Calculated properties

- MgO (Fm3̄m), knocked-on oxygen atom, primary knock-on atom with 6 bonds to magnesium, 0 K simulation cell of 184 atoms, launched roughly 3° off [211] and 33° from head-on toward a bonded neighbor, launch line passing 1.1 Å from the magnesium atom 1.8 Å ahead: r2SCAN molecular dynamics (remark: this method missed its lab check in oxides; from the kinematics of one head-on collision with a free atom) lowest Xe ion impact energy that can deliver the threshold recoil for any residual damage 106 eV, minimum incident electron energy to transfer the threshold displacement energy (any surviving defect) 242 keV
- WS₂, knocked-on sulfur atom, 2H stacking, CN = 3 (W), 150-atom cell, 0 K, cell parameters from r2SCAN+rVV10, launched in the [-0.18 -0.82 1 0.12] direction, 50° off the nearest bond, miss distance 0.8 Å from the W atom 3.9 Å in front: r2SCAN molecular dynamics (remark: not checked against measurements; from the kinematics of one head-on collision with a free atom) lowest Xe ion impact energy that can deliver the threshold recoil for any residual damage 18.1 eV, minimum incident electron energy to transfer the threshold displacement energy (any surviving defect) 146 keV